Computed values

| formula | system | method | remark | maximum total EI cross section [Å²] | incident electron energy at maximum ionization cross section [eV] |
|---|---|---|---|---|---|
| gaseous HfCl4(py) | name: tetrachloro(pyridine)hafnium | binary-encounter-Bethe (BEB) theory on G0W0 levels//ωB97X-D3(BJ) | not checked against measurements | 30.7 | 71 |